First-principles data

Calculations on the exchange reaction B(CH3)3(g) + AlH3(g) → BH(CH3)2(g) + AlH2(CH3)(g) with PW6B95-D3(BJ)//ωB97X-D3(BJ) (remark: not checked against measurements) yield an enthalpy change of the reaction at 298 K of 6.2 kJ/mol.
Calculations on InAs:S (F-43m, N_S = 6.6×10²⁰ cm⁻³, 3.7% of As sites) (periodic dopant array, charge state q = 0, cell fixed to the undoped r2SCAN+rVV10 lattice, no SOC) with HSE06 on r2SCAN geometries (remark: this method missed its lab check; the Fermi level is uncertain; the sampled k-points may miss some valleys) yield a height of the Fermi level above the valence band top of 1.748 eV and a doping-induced increase in optical bandgap of 1.476 eV.
With r2SCAN-D4//ωB97X-D3(BJ), we obtain for the F⁻ + Rh(CO)2⁺ ion-pair channel of gas-phase RhF(CO)2 under electron impact (remark: not checked against measurements; a ground state's spin is unsure) a 0 K thermochemical threshold energy of 9.29 eV.
With DFT-HSE06, we obtain for the point defect Ru_i in rhombohedral aluminum trifluoride (remark: a lower state may be missing; less sure for a partly filled d or f shell; the host's gap may be too narrow; this method missed its lab check) a (+2/+1) defect level above the top of the valence band of 4.67 eV, a (+2/+1) defect level below the bottom of the conduction band of 5.86 eV, a (+1/0) defect level above the top of the valence band of 8.04 eV, a (+1/0) defect level below the bottom of the conduction band of 2.50 eV, a (0/-1) defect level above the top of the valence band of 8.48 eV and a (0/-1) defect level below the bottom of the conduction band of 2.06 eV.
Calculations on the point defect Co_Hf in m-hafnium dioxide (total magnetic moment 4 μB for q = +1 and 5 μB for q = 0, metastable configuration at q = +1) with DD-r2SCAN (remark: the same atoms are lower as another defect; may be a broken-symmetry spin state; the carrier changes its orbital on the way; the host also self-traps holes; from an extrapolated curve; such barriers missed their lab check, and real ones can be far lower) yield a ΔE_b for hole capture, q = 0 (classical, from potential energy curves along the configuration coordinate) of 0.04 eV and a Marcus activation energy for hole capture by the defect in charge state 0 of 0.05 eV.
Calculations on Cu on Zr's site in monoclinic ZrO2 in P21/c (charge +1, spin 1, about C1 symmetry, nucleus: Zr with 7 O at 2.07 to 2.19 Å, 4.46 Å from the atom with the most spin) with DD-PBE0 on HSE06 geometries (remark: hardly checked against measurements for such a metal; a lower, rearranged state exists; the isotropic part is numerically unsure by about 3 MHz; the isotropic part lacks core polarization) yield an a_iso(⁹¹Zr) of 6.38 MHz.
With DFT-r2SCAN, we obtain for aluminum in Fm-3m, cubic a length of lattice vector a of 3.986 angstrom. Experiment gives it a = 4.04 Å (fcc, 298 K).
With a collision-limit estimate on PBE0-D3(BJ) with Lindemann falloff, we obtain for the gas-phase reaction AlH(CH3)2 → Al(CH3)2 + H (remark: not checked against measurements) a log10 of the upper limit to the rate constant in s⁻¹ at 300 °C in 100 Pa of N2 of -14.2.
With scalar-relativistic r2SCAN, we obtain for the isolated neutral Al–Tc diatomic system (lowest-energy state found, zero impact parameter, as a function of c.m. collision energy) (remark: not checked against measurements) a classical turning point at 300 eV of 0.746 angstrom, a classical turning point at 1000 eV of 0.513 angstrom and a classical turning point at 3000 eV of 0.342 angstrom.
With CCSD(T)//ωB97X-D3(BJ), we obtain for the gas-phase dissociative ionization e⁻ + SnH2(tBu) → SnH2 + tBu⁺ + 2 e⁻ (remark: not checked against measurements) a 0 K thermochemical threshold energy of 8.20 eV.
With scalar-relativistic r2SCAN, we obtain for the isolated neutral Xe–Bi diatomic system (most stable electronic state found within the spin-unrestricted approach) a ⟨S^2⟩ at 1.5 Å separation of 0.76, a ⟨S^2⟩ at 1.6 Å separation of 0.76, a ⟨S^2⟩ at 1.8 Å separation of 0.76, a ⟨S^2⟩ at 2 Å separation of 0.75, a ⟨S^2⟩ at 2.2 Å separation of 0.75 and a ⟨S^2⟩ at 2.4 Å separation of 0.75.
With r2SCAN + spin-orbit coupling, we obtain for BaGaGe in P6_3/mmc, hexagonal (r2SCAN-relaxed structure) an average Fermi velocity of 4.89 ×10⁵ m/s.
Calculations on a Zn atom (bonded to 4 O at 1.89 to 2.10 Å) in low-density a-InGaZnO4 (ρ = 5.24 g/cm³) (defect-free, melt-quenched sample 7) with DFT-r2SCAN (remark: such values missed their lab check; a learned potential made the glass) yield a ⁶⁷Zn quadrupole coupling constant (C_Q) of 25.8 MHz and a quadrupole asymmetry parameter η of 0.85.
With HSE06+rVV10 on r2SCAN+rVV10 geometries, we obtain for single Sb atom on S-deficient freestanding monolayer 1T-TiS2, with a closest pair of S atoms removed from the top and bottom surfaces (remark: the same calculation in r2SCAN+rVV10 missed its lab check; includes a lasting relaxation of the sheet; the empty opening is metastable) an E_bind at the most favourable binding site, free-atom reference, positive when bound of 2.61 eV, a transition-state energy for penetration relative to the free atom of -1.51 eV, a most favourable site energy, adatom on the perfect sheet taken as zero of -1.33 eV and an energy of the penetration transition state referenced to the adatom on the pristine sheet of -0.24 eV.
With RPBE + defect scattering theory, we obtain for the point defect Cr_Al in scandium trialuminide in Pm-3m, cubic (remark: not checked against measurements; the functionals differ widely) a Δρ_0/c in the dilute limit of 14.0 μΩ cm per at.%.
With transition-state theory on HSE06-D3(BJ)//r2SCAN+rVV10, we obtain for the reaction GaH(g) + H* → GaH2* (insertion in a surface bond) at a surface Ga atom on H-precovered GaN(0001) (H adatoms at 0.75 per surface atom, 1.05 nm² cell) (remark: not checked against measurements) a log10 k (s⁻¹) for barrier crossing from the adsorbed state, 700 °C of 4.2, a log10 k (s⁻¹) for barrier crossing from the adsorbed state, 900 °C of 5.8 and a log10 k (s⁻¹) for barrier crossing from the adsorbed state, 1100 °C of 6.9.
Calculations on the reaction cyclo[C(CH2CH3)CHCH(O)CHCHCH]* → cyclo[C(CHCH3)CHCH(O)CHCHCH]* + H* on Mo(111) with rev-vdW-DF2 yield a length of the breaking C-H bond in the transition state of 1.59 angstrom, a transition-state imaginary-mode wavenumber with immobile slab atoms, sign dropped of 781 1/cm, a net adsorbate charge at the transition state from Bader analysis of -1.79 e and a ZPE correction to the forward barrier of -0.11 eV.
Calculations on one H2 molecule in MgSiO3 glass with rev-vdW-DF2 on r2SCAN+rVV10 geometries (remark: not checked against measurements; a learned potential made the glass; in some cells counted from a lower form of the glass, or a lower path may be missing) yield a gas permeation barrier, taken as the maximum insertion energy along the easiest path through the glass with respect to the free gas (median of 5 supercells) of 1.36 eV and a median migration energy E_m of 5 model cells (deepest site to the peak of the lowest-barrier path across the glass) of 1.42 eV.
With r2SCAN+rVV10, we obtain for HCHO on Si(100)-(2×1) with each dimer atom capped by a single H (non-dissociative adsorption, θ = 0.85 nm⁻²) (remark: at best metastable, as a reacted form is lower in r2SCAN+rVV10) an E_def,surf of 0.01 eV, an adsorbate strain energy (distortion/interaction analysis) of 0.01 eV, an interaction energy of the deformed adsorbate and surface of -0.27 eV, an adsorption energy contribution from nonlocal vdW correlation of -0.14 eV, an adsorption ΔZPE of 0.04 eV and an ω_max of the adsorbate (harmonic) of 2936 1/cm.
With r2SCAN on r2SCAN+rVV10 geometries, we obtain for F dopant on the O site at the 180° (010) domain wall in orthorhombic Pca2_1 Hf0.5Zr0.5O2 (tetragonal mode preserved across the wall, polar layers in registry, layered cation order along c, q = +1, defect at (0.25, 0.75, 0.25) in the nonpolar parent cell, 3-fold coordinated O site, one defect per 53 Å² of wall, wall motion with O remaining in its cation tetrahedron) (remark: not checked against measurements; uncorrected for its images' field, which can attract the wall) an activation energy for the domain wall to step through the defect (easier direction) of 0.200 eV, a domain-wall step barrier through the defect, harder direction of 0.221 eV, an overall DW propagation barrier across the defect site (easier direction) of 0.218 eV and an overall barrier to wall passage through the defect, higher-barrier direction of 0.224 eV.
Calculations on Ta(CH3CH(CH2)CH3)F4/Al3Ta(110) (Al-terminated) with optB88-vdW//rev-vdW-DF2 (remark: the same calculation in rev-vdW-DF2 missed its lab check) yield a ΔE_form (ref. Ta(s), CH4(g), HF(g), H2(g)) of -4.24 eV.
Calculations on the gas-phase reaction GaH2(NMe2) → GaH2 + NMe2 with a collision-limit estimate on ωB97M(2)//PBE0-D3(BJ) (remark: not checked against measurements) yield a common logarithm of an upper bound on the high-pressure-limit rate constant in s⁻¹ at 200 °C of -19.2, a common logarithm of an upper bound on the high-pressure-limit rate constant in s⁻¹ at 300 °C of -12.6 and a common logarithm of an upper bound on the high-pressure-limit rate constant in s⁻¹ at 400 °C of -8.0.
With rev-vdW-DF2, we obtain for Rh(CH2CHCHCH2)Cp adsorbed on Rh(211) (remark: this method missed its lab check) a formation energy (against Rh(CH2CHCHCH2)Cp(g)) of -3.84 eV and a ΔE_f (vs. Rh(s), CH4(g), H2(g)) of 7.05 eV.
With DFT-r2SCAN, we obtain for an extra H atom in amorphous Ru50Ta50 (mean over cells, most stable site half filled in equilibrium with ideal H2 gas) (remark: this method missed its lab check on diffusion barriers; a learned potential made the glass) a decadic logarithm of the 25 °C gas pressure in bars of -3.0, a decadic logarithm of the 100 °C gas pressure in bars of -1.0 and a decadic logarithm of the 400 °C gas pressure in bars of 2.6.
With harmonic transition-state theory on optB88-vdW//rev-vdW-DF2, we obtain for the reaction SiH3OH* → SiH2OH* + H* on Ru(10-15) (remark: the same calculation in rev-vdW-DF2 missed its lab check on barriers; a bond is so stretched that an adsorbate may be little more than its pieces; it probably has a faster way to split; no saddle, as the path falls straight to the products; a reactant or product has no intact minimum) a log10(k_rev/s⁻¹) at 300 °C, per site at unit coverages of 10.7.
With r2SCAN with semicore states, we obtain for a Zn atom (bonded to 5 O at 1.96 to 2.35 Å) in amorphous 5:1:3 indium-gallium-zinc oxide (defect-free, melt-quenched sample 2) (remark: such values missed their lab check; a learned potential made the glass) a ⁶⁷Zn quadrupole coupling constant (C_Q) of -13.8 MHz.
Calculations on Pca2_1 ZrO2:(Gd,Ge) with 6.25% Gd and 3.12% Ge on the cation sublattice and 1.56% charge-compensating V_O on the O sublattice (zero stress, one Zr29Gd2GeO63 SQS supercell, coherent switching, oxygen moving across the cation planes, Pbcm pathway) with DFT-PBEsol (remark: not checked against measurements) yield an energy barrier for polarization reversal of 124.3 meV per formula unit, a reaction energy of polarization switching, E_final − E_initial, without dopant rearrangement of 7.4 meV per formula unit and a P_s = ΔP/2 along the c axis of 69.7 μC/cm2.
With r2SCAN+rVV10, we obtain for a slab model of the orthorhombic Pca21 Hf0.5Zr0.5O2 (101) surface (free-standing, 12 cation layers) (c-axis polarization, alternating hafnium and zirconium planes, uncovered surfaces) (remark: not checked against measurements) an energy of the parent bulk crystal relative to the bulk monoclinic (P21/c) phase of 38.7 meV per cation.
Calculations on the point defect Na_i in α-silicon nitride with r2SCAN with HSE06 band edges (remark: the carriers may be the host's own; a lower state may be missing; a further charge may be stable) yield an only thermodynamically stable charge state of 1 e.
With DFT-HSE06, we obtain for the point defect B_Se in zinc(II) selenide a closest boron–zinc distance, charge state +1 of 2.04 angstrom, a displacement of B from the lattice site in charge state +1 of 0.74 angstrom, a closest boron–zinc distance, charge state 0 of 2.05 angstrom, a displacement of B from the lattice site in charge state 0 of 0.50 angstrom, a closest boron–zinc distance, charge state -1 of 2.06 angstrom and a displacement of B from the lattice site in charge state -1 of 0.09 angstrom.
Calculations on magnesium- and silicon-codoped wurtzite Al0.67Sc0.33N, with 8.33% and 8.33% of cation sites occupied, respectively (fully relaxed, single Al24Sc16Si4Mg4N48 SQS) with DFT-HSE06 (remark: the same calculation in r2SCAN+rVV10 missed its lab check) yield a squared thickness-mode coupling factor k_t² of 23.0 %.
Calculations on one adsorbed ruthenium atom at a step with a triangular microfacet (B type) on the (0001) surface of cobalt with transition-state theory on RPBE (remark: the same calculation in r2SCAN+rVV10 missed its lab check on barriers; the prefactor is assumed, and may be tenfold off; only a scale, as the barrier is under 3 kT) yield an exchange rate per path for step descent at 25 °C of 2.4e+11 s⁻¹, an exchange rate per path for step descent at 100 °C of 3.6e+11 s⁻¹, an exchange rate per path for step descent at 250 °C of 5.9e+11 s⁻¹ and an exchange rate per path for step descent at 400 °C of 7.7e+11 s⁻¹.